Calculated properties

- HfO2 (Pca21), F on O's site next to Sc on Hf's site, charge -1, spin 1/2, on the O site with 3 Hf at a mean 2.10 Å, about C1 symmetry, nucleus: O with 4 Hf at 2.11 to 2.25 Å, 2.25 Å from the atom with the most spin: r2SCAN on HSE06 geometries (remark: this charge is never the stable one; the electron may be partly the host's own; in a test radical the isotropic part was over 25% off the all-electron value) isotropic ¹⁷O hyperfine coupling a -19.3 MHz, axial ¹⁷O hyperfine coupling b (A∥ = a + 2b) -6.94 MHz
- alpha-aluminium oxide (R3̄c, No. 167), substitutional germanium impurity at the aluminum site complexed with a substitutional fluorine impurity at the oxygen site (GeAl–FO), charge -1, spin 1/2, about C1 symmetry, nucleus: O with 4 Al at 1.88 to 1.96 Å, 2.91 Å from the atom with the most spin: r2SCAN on HSE06 geometries (remark: this charge is never the stable one; in a test radical the isotropic part was over 25% off the all-electron value) isotropic ¹⁷O hyperfine coupling a -58.4 MHz, axial ¹⁷O hyperfine coupling b (A∥ = a + 2b) -5.64 MHz